DFT (LDA) predicts that trigonal Co3Pt2Ni in P3m1 (lattice fixed to that of Ru3Pt2Ni) has a magnetization M of 1.10 μ_B/atom.